First-principles data

According to HSE06, a nitrogen substitutional on oxygen (N_O) in melt-quenched amorphous HfSiO4 (remark: this method missed its lab check; a learned potential made the glass; only 2 of 6 sites gave a value) has a SD of vertical charge transition level from E_VBM across defect sites (q: +1 → 0) of 0.18 eV.